Simulation summary

lanthanum gallium telluride La3GaTe2 (space group Fddd, orthorhombic)
functional: HSE06 hybrid DFT
calculated band gap: 0.00 eV

AsS2 (space group C2/m, monoclinic)
functional: DD-RSH-CAM with spin-orbit coupling
calculated band gap: 1.59 eV

yttrium fluoride (space group P-3c1, trigonal)
functional: HSE06 hybrid DFT
calculated band gap: 10.02 eV

NaGeBO4 (space group I-4)
functional: HSE06 hybrid DFT
calculated band gap: 6.53 eV